DFT results

At the transition-state theory on rev-vdW-DF2//r²SCAN+rVV10 level, tricarbonyl(trimethylenemethane)ruthenium adsorbed on a full inhibitor layer of (dimethylamino)dimethyl(octyl)silane (bound by SiMe2(nOct)(NMe2) → SiC12H28N* + ½ H2; 1.1 per nm²) on clean TiN(100) (1.78 nm² cell, gas at 10 Pa) (remark: not checked against measurements; with estimated vibrations) shows a log10 of the equilibrium fractional coverage by the intact molecule, ignoring reactions (250 °C) of -10.3.